DFT results

| compound | symmetry | system | method | result |
|---|---|---|---|---|
| MoAl | #65 | uniaxial strain ∥ [100]: +1.5% | r²SCAN | lowest optical-branch frequency at the BZ center (negative for an imaginary mode) 105.3 cm^-1 |
| Cs$_{2}$TeBrF$_{6}$ | #225 | - | SevenNet-0 (machine-learned potential) | enthalpy of formation -2.14 eV atom⁻¹ |